DFT results

r2SCAN predicts that HfZrTiNi₃PdAs₄ (space group Pm, No. 6) has a volume of 15.9 Å³/atom.